Computed values

Calculations on LaTa2Fe3 in P4/mmm with LDA (remark: doubtful: it includes the strain energy of another functional's geometry) yield an E_form of -0.09 eV atom⁻¹.
With HSE06, we obtain for a neutral As interstitial in PdRuAs in F-43m, No. 216 (48 atoms/cell) a density of states within about 0.4 eV of the Fermi energy of 0.292 states/eV per atom.
With r²SCAN, we obtain for a neutral Hf interstitial in Sn2ZrHfS8 in I-4m2, No. 119 (24-atom simulation cell, with respect to the elemental phases) an E_f of -1.07 eV.
Calculations on a (110) film of Ta8Zn (about 14 Å thick) with r²SCAN yield a density of states within about 0.2 eV of the Fermi energy of 0.908 states/eV per atom.